formula  case  method  remark  result
clean Rh(111)  O atom (in OS; bonded to S) of reacted SOCl2 (split into OS (on Rh) and 2 × Cl (on Rh)), at a coverage of 1.01/nm²  r2SCAN on r2SCAN+rVV10 geometries  other products may be lower  Bader charge of O (ground state) -1.14 e; Bader charge of O (with the core hole, counting its charge) -0.76 e; adsorbate's gain of Bader electrons with the core hole (which overstates the charge transfer) 0.97
atomic Cl adsorbed on Ni/Si-terminated NiSi(010) (axes b < a < c)  -  rev-vdW-DF2  -  shortest bond from adsorbate Cl to surface Si 2.12 Å
4H-SiC  complex of a silicon vacancy defect and the hydrogen interstitial, 4H polytype, charge -1, C3v symmetry, local vibrational mode: the highest of 3, mainly a stretch of C-H  DFT-r2SCAN  the ground state's spin is unsure  harmonic wavenumber 3018 cm-1; harmonic wavenumber (D in place of the defect's H) 2213 cm-1; harmonic wavenumber (¹³C in place of ¹²C at a C 1.10 Å from the defect's H) 3010 cm-1
gas-phase reaction Hf(NHtBu)(NMe2)3 → Hf(NH2)(NMe2)3 + Me2C=CH2  -  ωB97M-V//PBE0-D3(BJ)  not checked against measurements  activation enthalpy at 298 K (one step) 290.1 kJ/mol; Gibbs energy of activation at 298 K and 1 bar (one step) 291 kJ/mol; Gibbs energy of activation at 500 K and 1 bar (one step) 291 kJ/mol; Gibbs energy of activation at 700 K and 1 bar (one step) 292 kJ/mol